compound, symmetry, system, method, remark, magnetization M [μB/atom], experiment
NiBrI, R3m, -, PBE+D3(BJ), -, 0.00, -
intermetallic V2MnFe, P4/mmm, -, DFT-LDA, -, 0.07, -
V5C2N3, R-3m, in the unit cell of Nb5C2N3, GGA-PBE, -, 0.42, -
CsKMnF6, Cmcm, -, PBE+U, -, 0.33, -
orthorhombic TiNiSi, Pnma, -, GGA-PBE, -, 0.00, -
Ge2VSbTe5, P3m1, (0001) in-plane biaxial strain of -2.25%, HSE, "doubtful: the run may have ended in a false, metastable or unconverged electronic or spin state", 0.24, -
hafnium niobium titanium oxide (HfNbTi2O8), C2/m, -, WC, -, 0.06, -
copper aluminum chromium sulfide (CuAlCr4S8), F-43m, (111) in-plane biaxial strain of +1%, PBE0, -, 0.86, -
intermetallic MnCoNi6, C2/m, "+1% biaxial strain parallel to (001), zero out-of-plane strain", GGA-PBEsol, -, 1.10, -
intermetallic Co2PtNi5, P4/mmm, -, GGA-PBE, -, 0.88, -
AuVO2, Ama2, -, r²SCAN, -, 0.00, -
Nb3Mo3CoAg, R3, +0.75% biaxial strain in the (0001) plane, GGA-PBE, -, 0.17, -
cubic Mn3Ga, Fm-3m, +4.5% uniaxial strain along [110], GGA-PBEsol, -, 0.01, "Mn3Ga (cubic D0_3, Fm-3m): saturation moment per atom = 0.133 μB (film, 300 K, on V-buffered MgO, possible atomic disorder)"
hexagonal FeSe, P63/mmc, "+1.5% biaxial strain in the (0001) plane, other dimensions held", revTPSS, -, 1.30, -
ScMn2Sb2, P-3m1, +2.4% biaxial strain in the (0001) plane, GGA-PBEsol, -, 0.00, -
Sr2MnGaF9, P21, -, r²SCAN, -, 0.38, -